Calculated properties

| Compound | Case | Theory | Remark | Result |
|---|---|---|---|---|
| 2 QL α-In2Se3 film (octahedral sides out, tetrahedral sides in) sheared from AcBbA BcCaB to AcBbA CaAbC stacking order | biaxial strain of -2%, stacking sequence read from the bottom up, capital letters denote anions | rev-vdW-DF2 | not checked against measurements; a layer's own planes slip at some shifts, so it may keep its form only by symmetry; sensitive to the choice of valence shells; a change to the β form may be easier than sliding | barrier height along the sliding path 17.91 meV per unit cell; E_barrier/A for interlayer sliding 1.308 meV/Å² |
| bilayer of α-In2Se3-type Ga2Se3 (fourfold side down) on α-In2Se3-type Ga2Se3 (fourfold side up) sliding from AcBbA BcCaB to AcBbA CaAbC stacking | bottom-up stacking notation, uppercase anions | r²SCAN+rVV10 | not checked against measurements; a change to the β form may be easier than sliding | barrier height along the sliding path 15.14 meV per unit cell; E_barrier/A for interlayer sliding 1.226 meV/Å² |
| a parallel bilayer of MoS2 sliding from AbA BcB to AbA CaC stacking | under a vertical pressure of 8 GPa, sites lettered from the bottom, anions in capitals | optB86b-vdW | not checked against measurements; sensitive to the choice of valence shells | barrier height along the sliding path 59.75 meV per unit cell; E_barrier/A for interlayer sliding 6.905 meV/Å²; peak interlayer shear stress τ_max 1890 MPa |
| antiparallel bilayer of ZrSe2 on GaSe sliding from AbbA BaC to AbbA CbA stacking | stacking listed bottom to top, anions in uppercase, layers strained to a common in-plane lattice constant | r²SCAN+rVV10 | not checked against measurements | sliding barrier (out of AbbA CbA stacking) 23.05 meV per unit cell; sliding barrier per area (out of AbbA CbA stacking) 1.873 meV/Å²; sliding barrier (out of AbbA BaC stacking) 7.49 meV per unit cell |
| 180°-twisted heterobilayer of PtS2 atop HfS2 sliding from the stacking sequence AbC AcB to AbC BaC | stacking listed bottom to top, anions in uppercase, layers strained to a common in-plane lattice constant | r²SCAN+rVV10 | not checked against measurements | sliding barrier (out of AbC AcB stacking) 20.52 meV per unit cell; sliding barrier per area (out of AbC AcB stacking) 1.856 meV/Å²; sliding barrier (out of AbC BaC stacking) 9.87 meV per unit cell; peak interlayer shear stress (out of AbC AcB stacking) 404 MPa |
| antiparallel bilayer of PtS2 on GaS sliding from AbbA BaC to AbbA CbA stacking | stacking listed bottom to top, anions in uppercase, layers strained to a common in-plane lattice constant | r²SCAN+rVV10 | not checked against measurements | sliding barrier (out of AbbA CbA stacking) 16.15 meV per unit cell; sliding barrier per area (out of AbbA CbA stacking) 1.479 meV/Å²; sliding barrier (out of AbbA BaC stacking) 14.98 meV per unit cell |
| SnS2 bilayer with antiparallel layers shifting laterally from AbC AcB to AbC BaC stacking order | 4 GPa out-of-plane compression, bottom-to-top site notation, anions capitalized | optB86b-vdW | not checked against measurements; sensitive to the choice of valence shells | barrier height along the sliding path 57.24 meV per unit cell; E_barrier/A for interlayer sliding 4.909 meV/Å²; peak interlayer shear stress τ_max 1154 MPa |
| PtS2 bilayer with antiparallel layers shifting laterally from AbC AcB to AbC BaC stacking order | 1 GPa out-of-plane compression, bottom-to-top site notation, anions capitalized | rev-vdW-DF2 | not checked against measurements; sensitive to the choice of valence shells | barrier height along the sliding path 34.49 meV per unit cell; E_barrier/A for interlayer sliding 3.166 meV/Å²; peak interlayer shear stress τ_max 781 MPa |
| SnSe2 bilayer with antiparallel layers shifting laterally from AbC AcB to AbC BaC stacking order | 4 GPa out-of-plane compression, bottom-to-top site notation, anions capitalized | rev-vdW-DF2 | not checked against measurements; sensitive to the choice of valence shells | barrier height along the sliding path 70.28 meV per unit cell; E_barrier/A for interlayer sliding 5.508 meV/Å²; peak interlayer shear stress τ_max 1245 MPa |
| bilayer of α-In2Se3-type In2S3 (fourfold side up) on α-In2Se3-type In2S3 (fourfold side down) sliding from AbBcA BcAaB to AbBcA CaBbC stacking | bottom-up stacking notation, uppercase anions | optB86b-vdW | not checked against measurements; sensitive to the choice of valence shells; a change to the β form may be easier than sliding | sliding barrier (out of AbBcA BcAaB stacking) 26.33 meV per unit cell; sliding barrier per area (out of AbBcA BcAaB stacking) 2.017 meV/Å²; sliding barrier (out of AbBcA CaBbC stacking) 18.36 meV per unit cell |
| bilayer of MoSSe (S-Mo-Se from the bottom) sliding from AbA BcB to AbA CaC stacking | bottom-up stacking notation, uppercase anions | r²SCAN+rVV10 | not checked against measurements | activation energy for sliding away from AbA CaC stacking 11.90 meV per unit cell; peak interlayer shear stress (out of AbA BcB stacking) 506 MPa |
| antiparallel bilayer of boron phosphide on WS2 sliding from AbA Ba to AbA Cb stacking | stacking listed bottom to top, anions in uppercase, layers strained to a common in-plane lattice constant | r²SCAN+rVV10 | not checked against measurements | sliding barrier (out of AbA Cb stacking) 24.90 meV per unit cell; sliding barrier per area (out of AbA Cb stacking) 2.833 meV/Å²; sliding barrier (out of AbA Ba stacking) 0.28 meV per unit cell; peak interlayer shear stress (out of AbA Cb stacking) 519 MPa |
| parallel bilayer MoSe2 on the sliding pathway with initial state AbA BcB and final state AbA CaC | 4 GPa out-of-plane compression, bottom-to-top site notation, anions capitalized | optB86b-vdW | not checked against measurements; sensitive to the choice of valence shells | barrier height along the sliding path 42.81 meV per unit cell; E_barrier/A for interlayer sliding 4.564 meV/Å²; peak interlayer shear stress τ_max 1206 MPa |
| a bilayer of α-In2Se3-type Ga2S3 (fourfold side down) on α-In2Se3-type Ga2S3 (fourfold side up) sliding from AcBbA BaAcB to AcBbA CbBaC stacking | sites lettered from the bottom, anions in capitals | rev-vdW-DF2 | not checked against measurements; sensitive to the choice of valence shells; a change to the β form may be easier than sliding | sliding barrier (out of AcBbA CbBaC stacking) 15.34 meV per unit cell; sliding barrier per area (out of AcBbA CbBaC stacking) 1.354 meV/Å²; sliding barrier (out of AcBbA BaAcB stacking) 12.81 meV per unit cell |
| antiparallel bilayer of CdI2-type ZnCl2 on H-MoTe2 sliding from AbA BaC to AbA CbA stacking | stacking listed bottom to top, anions in uppercase, layers strained to a common in-plane lattice constant | r²SCAN+rVV10 | not checked against measurements | activation energy for sliding away from AbA BaC stacking 14.35 meV per unit cell; sliding barrier per area (initial stacking AbA BaC) 1.328 meV/Å²; sliding barrier (out of AbA CbA stacking) 6.46 meV per unit cell |